α-quartz O2Si [P3221], H–N defect pair (H_i–N_O), net magnetization 1 μB (q = +1), 0 μB (q = 0)
functional: HISS
configuration coordinate displacement ΔQ for the +1/0 transition: 1.97 amu^½ Å
ΔR_max between charge states +1 and 0: 0.19 Å